FeOs3In12 (Amm2) by PET-OMat-S (machine-learned potential) → VRH shear modulus G 49.12 GPa, Hill Young's modulus EH 124.1 GPa, highest Gamma-point phonon wavenumber of the calculated cell 242.1 cm^-1, ΔE_mix vs. P42/mnm OsIn3 and P42/mnm FeIn3 3.815 meV per atom, ν (Hill average) 0.263, aggregate compressional wave velocity VP 4.094 km/s
Pd4Au4Bi (I4/mmm) by PET-OMAD-S (machine-learned potential) → VRH shear modulus G 35.23 GPa, Hill Young's modulus EH 98.40 GPa, elastic modulus C11 212.6 GPa, elastic modulus C12 120.6 GPa, elastic modulus C13 142.9 GPa, elastic modulus C33 188.4 GPa
BaSr3SeTe3 (Amm2) by PET-OMAD-S (machine-learned potential) → VRH shear modulus G 20.86 GPa, Hill Young's modulus EH 52.28 GPa, highest Gamma-point phonon wavenumber of the calculated cell 149.4 cm^-1, ΔE_mix vs. Cmmm Ba4SeTe3 and Cmmm Sr4SeTe3 5.733 meV per atom, ν (Hill average) 0.253, aggregate compressional wave velocity VP 3.555 km/s
Ba3MgGe2 (Ibam) by PBEsol → VRH shear modulus G 14.77 GPa, Hill Young's modulus EH 37.16 GPa, ν (Hill average) 0.258, aggregate compressional wave velocity VP 3.074 km/s, speed of sound (shear waves, polycrystal) 1.755 km/s, ΘD (elastic) 180.0 K
LaZnSi (Cmcm) by PET-OMAD-S (machine-learned potential) → VRH shear modulus G 49.17 GPa, Hill Young's modulus EH 122.0 GPa, ν (Hill average) 0.241, aggregate compressional wave velocity VP 4.918 km/s, speed of sound (shear waves, polycrystal) 2.874 km/s, ΘD (elastic) 340.7 K
Ba4Pt4Ga6SnPb (P1) by PET-OMAD-S (machine-learned potential) → VRH shear modulus G 24.61 GPa, Hill Young's modulus EH 64.47 GPa, highest Gamma-point phonon wavenumber of the calculated cell 193.3 cm^-1, ΔE_mix vs. Cm Ba2Pt2Ga3Sn and Cm Ba2Pt2Ga3Pb 0.327 meV per atom, ν (Hill average) 0.310, aggregate compressional wave velocity VP 3.154 km/s
Ga8Se3S5 (Cm) by PET-MAD-S 1.6+D3(BJ) (machine-learned potential) → VRH shear modulus G 20.28 GPa, Hill Young's modulus EH 50.99 GPa, highest Gamma-point phonon wavenumber of the calculated cell 360.0 cm^-1, ΔE_mix vs. P-6m2 GaSe and P-6m2 GaS 6.658 meV per atom, ν (Hill average) 0.257
Pt2Co5Cu (Cmmm) by EAM (force field) → VRH shear modulus G 54.80 GPa, Hill Young's modulus EH 149.9 GPa, highest Gamma-point phonon wavenumber of the calculated cell 279.4 cm^-1, ΔE_mix vs. I4/mmm PtCu3 and I4/mmm PtCo3 -0.505 meV per atom, ν (Hill average) 0.368, aggregate compressional wave velocity VP 4.474 km/s
CuAgZnSiSe2Te2 (C2) by PET-OMAD-S (machine-learned potential) → VRH shear modulus G 20.33 GPa, Hill Young's modulus EH 54.55 GPa, highest Gamma-point phonon wavenumber of the calculated cell 358.6 cm^-1, ΔE_mix vs. Fmm2 Cu2ZnSiSe2Te2 and Fmm2 Ag2ZnSiSe2Te2 4.178 meV per atom, ν (Hill average) 0.341, aggregate compressional wave velocity VP 3.856 km/s
NbRuCo (P6_3/mmc) by MACE-MPA-0 (machine-learned potential) → VRH shear modulus G 113.0 GPa, Hill Young's modulus EH 296.8 GPa, elastic modulus C11 463.3 GPa, elastic modulus C12 222.6 GPa, elastic modulus C13 157.4 GPa, elastic modulus C33 393.5 GPa
IrCoGe2 (P4/mmm) by PET-OMat-S (machine-learned potential) → VRH shear modulus G 29.51 GPa, Hill Young's modulus EH 83.29 GPa, elastic modulus C11 248.7 GPa, elastic modulus C12 81.48 GPa, elastic modulus C13 133.5 GPa, elastic modulus C33 218.7 GPa
EuMgAl3 (F222) by PET-OMat-S (machine-learned potential) → VRH shear modulus G 36.62 GPa, Hill Young's modulus EH 88.51 GPa, ν (Hill average) 0.209, aggregate compressional wave velocity VP 5.128 km/s, speed of sound (shear waves, polycrystal) 3.111 km/s, ΘD (elastic) 362.1 K